Simulation summary

hexagonal Hg1 Mg2 S3 (space group No. 186)
functional: RPBE
average volume per atom: 25.3 Å^3/atom

monoclinic Ge4 Si7 Sn3 (space group No. 8), +2.4% (010) biaxial strain
functional: GGA-PBE
average volume per atom: 25.2 Å^3/atom

hexagonal Cr2 Se1 Te1 (space group No. 187)
functional: GGA-PBE
average volume per atom: 21.3 Å^3/atom

cubic Li3Bi (space group Fm-3m), -1.5% uniaxial strain along [111]
functional: PET-OMat-S (machine-learned potential)
average volume per atom: 18.7 Å^3/atom